1. CaNi4Sn2 [I4/mcm], Fe substituting for Ni, 1 in 16: HSE03 (remark: doubtful) total spin magnetic moment of the cell 5.444 μB
2. ordered In0.5Ga0.5NbO4 [P2]: GGA-PBEsol total (electronic + ionic) dielectric constant 24